Calculated properties

1. S₄Te₃Zn₇ [R3m], substitutional Se impurity at the Te site (site 1 of 3), 1 in 9: DFT-LDA (remark: doubtful: it includes the strain energy of another functional's geometry) substitution energy E_sub -0.82 eV